{"compound": "Al2MgBa2As4", "space_group": "C2/m", "system": "(010)-oriented surface, 6.1 Å thick", "method": "DFT-HSE06", "remark": "doubtful: it includes the strain energy of another functional's geometry", "surface energy [J/m²]": 0.89}
{"compound": "RhBaB", "space_group": "P4/nmm", "system": "(101)-oriented surface, 10.8 Å thick", "method": "DFT-HSE06", "remark": "doubtful: it includes the strain energy of another functional's geometry", "surface energy [J/m²]": 0.89}
{"compound": "RhZrMg", "space_group": "P4/nmm", "system": "(100)-oriented surface, 6.5 Å thick", "method": "DFT-HSE06", "remark": "doubtful: it includes the strain energy of another functional's geometry", "surface energy [J/m²]": 1.60}
{"compound": "SrMg2InSn", "space_group": "I4mm", "system": "(100) surface, 4.7 Å film", "method": "DFT-PBEsol", "surface energy [J/m²]": 0.79}
{"compound": "Zr2HfSiC4", "space_group": "P3m1", "system": "(11-20)-oriented surface, 8.6 Å thick", "method": "DFT-r2SCAN", "surface energy [J/m²]": 1.53}
{"compound": "TaSr2N3", "space_group": "C2/c", "system": "(001)-oriented surface, 6.2 Å thick", "method": "DFT-r2SCAN", "surface energy [J/m²]": 0.99}
{"compound": "Ir4Cr", "space_group": "I4/m", "system": "(001)-oriented surface, 5.7 Å thick", "method": "r2SCAN+rVV10", "remark": "doubtful: it includes the strain energy of another functional's geometry", "surface energy [J/m²]": 3.27}
{"compound": "Y2CoAl4Ge2", "space_group": "I4/mmm", "system": "(101) surface, 8.0 Å film", "method": "DFT-PBEsol", "surface energy [J/m²]": 1.62}
{"compound": "CsTlF2", "space_group": "C2/m", "system": "(010) surface, 8.3 Å film", "method": "DFT (LDA)", "remark": "doubtful: it includes the strain energy of another functional's geometry", "surface energy [J/m²]": 0.20}
{"compound": "ZnNiY2", "space_group": "P4/mmm", "system": "(110)-oriented surface, 9.7 Å thick", "method": "SevenNet-0 (machine-learned potential)", "surface energy [J/m²]": 0.80}
{"compound": "Al2In3P5", "space_group": "C2/m", "system": "(100)-oriented surface, 16.2 Å thick", "method": "PET-MAD-S 1.6 (machine-learned potential)", "surface energy [J/m²]": 0.87}
{"compound": "IrThSi3", "space_group": "I4mm", "system": "(100)-oriented surface, 8.5 Å thick", "method": "r2SCAN+D3(BJ)-ATM+SOC", "surface energy [J/m²]": 1.57}